First-principles data

compound; symmetry; functional; mean interband ε2 from 800 to 2500 nm
Hf2Zr2C3; C2/m; r2SCAN; 16
monoclinic Sc₂SnGe; P2₁/m, #11; r2SCAN; 22
NiIr2; I4/mmm; r2SCAN; 86
tetragonal Rh₂NbIn; I4/mmm, #139; r2SCAN; 28
orthorhombic TaRhB; Cmcm, #63; r2SCAN; 36
orthorhombic MoMnB₃; Cmcm, #63; r2SCAN; 45
orthorhombic VMoB; Pnma, #62; r2SCAN; 45
tetragonal CoNiPd₂; P4/mmm, #123; r2SCAN; 32
trigonal ZrNbGeC; P3̄m1, #164; r2SCAN; 34
CeOs2B2; Fddd; r2SCAN; 26
orthorhombic Nb₂Zn₃Al₃; Pmmm, #47; r2SCAN; 14
hexagonal Zr₉W₄B; P6₃/mmc, #194; r2SCAN; 49
tetragonal Ca₂Ir₂GeSi; P4mm, #99; r2SCAN; 11
Ba2Pd6PtSb; C2/m; r2SCAN; 29
La3ZnGa2; P-3m1; r2SCAN; 35
tetragonal Ca₂TiRh₅B₂; P4/mbm, #127; r2SCAN; 32
orthorhombic ZrRhGa₂; Cmcm, #63; r2SCAN; 26
tetragonal YScMn₂Si₂; P4mm, #99; r2SCAN; 25
tetragonal Zr₂RhGe₂; P4/mbm, #127; r2SCAN; 25
orthorhombic YSb₂; Pnma, #62; r²SCAN+rVV10; 22
orthorhombic Sc₂Cu₂Si₃; Cmcm, #63; r2SCAN; 27
orthorhombic ZrCoSi₃; Cmmm, #65; r2SCAN; 25
orthorhombic NbCrCo; Imma, #74; r2SCAN; 53
Sr2AuSn3; Cm; r2SCAN; 35
orthorhombic Ta₂Pt; Fmmm, #69; r2SCAN; 29
tetragonal TiVIn₂; P4/mmm, #123; r2SCAN; 25
orthorhombic La₂Cu₅Au₅; Pmmm, #47; r2SCAN; 34
Zr3Ir2PdAl3; P-62m; r2SCAN; 28
TaVMo6; P4/mmm; r2SCAN; 36
tetragonal V₄Mn₅Al; P4/mmm, #123; r2SCAN; 24
hexagonal Zr₅CuPb₃; P6₃/mcm, #193; r2SCAN; 27
tetragonal Mn₂NbGa; P4/mmm, #123; r2SCAN; 24